Computed values

compound	symmetry	method	E_f [eV per atom]	experimental value
ScNi4Au	F-43m	r²SCAN	-0.38	-
Zr3Pd4Bi4	I-42m	r²SCAN	-0.60	-
In2Te3	Imm2	r²SCAN+rVV10	-0.41	In2Te3 (cubic, F-43m): formation enthalpy -191.6 kJ/mol (298 K)
Zn3BeSe4	P-43m	r²SCAN+rVV10	-0.84	-
CsCaBi	P4/nmm	r²SCAN	-0.93	-
Al4V2O9	P-3c1	HSE	-3.00	-
Ca2NI	P63/mmc	r²SCAN	-1.38	-
LiIO3	Pna21	r²SCAN	-1.00	LiIO3 (P63): formation enthalpy -120.31 kcal/mol (298 K)
α-MgSO4	-	r²SCAN	-2.12	formation enthalpy -1284.9 kJ/mol (298 K)
BaPbMnS4	Fdd2	r²SCAN+rVV10	-1.11	-
Ni3PtSi4	P21/m	r²SCAN	-0.53	-
ScNb2O6	P42/mnm	r²SCAN	-3.12	-